Simulation summary

Crystal	System	Method	Remark	Energy of adsorption, negative when adsorption is favorable [eV]
adsorbed B$_{2}$H$_{6}$ on CH$_{3}$-terminated amorphous SiO$_{2}$, with 4.1 CH$_{3}$ per nm² bonded to surface Si	undissociated, 0.69 molecules/nm²	HSE06-D3//r²SCAN+rVV10	not checked against measurements; one small patch, and a learned potential made the glass	-0.40